r2SCAN+rVV10 run on MgF2(110) surface, ligand transfer F* + Sn(acac)2 → acac* + SnF(acac), which hands acac to a top Mg atom (originally bonded to 5 F), A = 1.58 nm² per surface cell (remark: not checked against measurements) finished: relative energy of the most stable bound configuration found, referenced to the separated reactants = -2.87 eV, energy of the separated products relative to the most strongly bound state found = 2.29 eV
r2SCAN ΔSCF on r2SCAN+rVV10 geometries run on bare GaN(10-10), C atom (in C6H16NSi; bonded to H, 2 C and N; one of 2 alike) of reacted SiH3(NiPr2) (split into C6H16NSi (on Ga and N) and H (on Ga)), coverage 1.01 per nm² (remark: not checked against measurements; other products may be lower) finished: core-level C 1s binding-energy shift (relative to C bonded to H, N and 2 C in gaseous SiH3(NiPr2)) = 0.08 eV, initial-state part of the C 1s shift (relative to C bonded to H, N and 2 C in gaseous SiH3(NiPr2)) = 1.41 eV, final-state (screening) part of the C 1s shift (relative to C bonded to H, N and 2 C in gaseous SiH3(NiPr2)) = -1.33 eV
ωB97M-V/C-PCM//B3LYP-D4 run on aq. reaction forming SiF(OH)3 plus GeH(GeH3)3 from HF plus Si(OH)3(Ge(GeH3)3), 1 M undissociated species in pure water, implicit solvent only (remark: checked against only a few measurements) finished: ΔG_rxn at 25 °C = -139.8 kJ mol⁻¹
DFT (PBEsol) run on isolated manganese adatom on the (0001) surface of ruthenium subjected to 3% tensile biaxial strain (remark: the same calculation in r2SCAN+rVV10 missed its lab check on metal adatoms) finished: energy of adsorption from the free atom (negative for stable adsorption) = -4.094 eV
DFT (PBEsol) run on theta-TaN, Re_Ta–V_Ta, at the energy minimum of the migration path (remark: a rival form or path lies close; not checked against measurements) finished: lowest principal elastic dipole moment (positive sign: defect expands the lattice) = -25.0 eV, second-largest principal component of the elastic dipole tensor (positive if the defect expands the lattice) = -11.0 eV, highest principal component of the elastic dipole tensor, P_max (positive for expansion of the host) = -7.6 eV
binary-encounter-Bethe (BEB) theory on G0W0 levels//ωB97X-D3(BJ) run on gaseous Ru(MeCp)(NH2), name: amido(methylcyclopentadienyl)ruthenium (remark: not checked against measurements) finished: electron-impact TICS at 8 eV = 0.407 Å², electron-impact TICS at 10 eV = 1.79 Å², electron-impact TICS at 12 eV = 3.56 Å², electron-impact TICS at 15 eV = 6.64 Å², electron-impact TICS at 20 eV = 12.1 Å², electron-impact TICS at 30 eV = 19.5 Å²
DFT (PBEsol) run on rutile TiO2 supercell of 16 formula units containing 1 titanium vacancy and 4 V substituting for Ti, most stable configuration found, cell and ions fully relaxed, C2 symmetry, ideal rutile axes (a ≤ b) (remark: the same calculation in PBEsol on the r2SCAN+rVV10 structure missed its lab check) finished: clamped-ion permittivity ε_∞,a = 7.45, relative permittivity at optical frequencies for E ∥ b = 7.45, optical permittivity ε_∞ along c = 8.20
rev-vdW-DF2 run on O/Mo(110) (2×1), 0.5 ML in threefold hollow sites, band of the symmetric Mo-S stretch of SH bonded to three Mo (one mode per cell) at the reacting site after the step H2S → SH* + H* (H2S dissociates at a bond to H), A_cell = 1.1 nm² (remark: not checked against measurements; the product may have lower forms) finished: IR intensity per cell with the field normal to the surface = 1.1 km/mol
r2SCAN+rVV10 run on β-Si3N4 (0001) surface without adsorbates, C atom (bonded to O and W; one of 3 alike) of intact adsorbed W(CO)6, 0.67 nm⁻² coverage (remark: the surface is metastable, as it has a lower form) finished: bonded C–O distance = 1.15 Å, bonded C–W distance = 2.05 Å, vertical position with respect to the top non-H surface atom prior to adsorption = 3.4 Å
r2SCAN+rVV10 run on Si(100)-(2×1) slab fully Cl-capped at the dimers, one Cl per dimer atom, etch step (*O)2(*SiCl)SiCl + Cl(g) → (*O)2SiCl2 + *SiCl• (Cl• breaking the Si-Si dimer bond; O inserted in two of its back bonds), A = 1.18 nm² per surface cell (remark: this method missed its lab check on barriers; a lower path may exist; semilocal DFT tends to lower or remove radicals' barriers) finished: activation energy E_a, referenced to the adsorbed state = 0.36 eV
r2SCAN on HSE06 geometries run on 3C-SiC (F-43m, cubic), B_C–B_C, 3C polytype, charge +1, spin 1/2, about Cs symmetry, nucleus: Si with 2 C at 1.83 to 1.84 Å and 2 B at 1.98 Å, 1.98 Å from the atom with the most spin (remark: probably depends on the cell's size; the isotropic part lacks core polarization) finished: isotropic HFCC of ²⁹Si = 7.50 MHz, ²⁹Si anisotropic hyperfine parameter b (with A∥ = a + 2b) = 2.44 MHz
r2SCAN ΔSCF on r2SCAN+rVV10 geometries run on hydroxylated (0001) surface of hexagonal La2O3 with 10.0 OH groups per nm², O atom (in C6H17N2OZr; bonded to H and Zr, and to La of the surface; accepting an H bond from O) of the adsorbed product of the step O-Zr(NEtMe)3* + H2O → O-Zr(NEtMe)2(OH)* + HNEtMe (earlier: Zr(NEtMe)4 binds at O-H and loses NEtMe as HNEtMe), 0.83 nm⁻² coverage (remark: not checked against measurements; one of several forms of this termination; the surface is metastable, as it has a lower form; the product may have lower forms) finished: initial-state contribution to the O 1s core-level shift relative to O bonded to 2 H in gas-phase H2O = -1.55 eV